First-principles data

triclinic ordered Sn0.375Ge0.625Se (P1) | PET-MAD-S 1.6 (machine-learned potential) (remark: doubtful: it includes the strain energy of another functional's geometry) | total energy minus that of the Cm configuration in which 75% of pairs are unlike -1.278 meV per atom